Calculated properties

PtB (R3̄m, No. 166), dilute limit of Cu doping by r²SCAN -> heat of solution of Cu on Pt's site 0.57 eV, heat of solution of Cu on Pt's site at saturation 0.73 eV, change of volume by one atom of Cu on Pt's site -3.6 Å³, binding energy of Cu on Pt's site with a vacancy 0.32 eV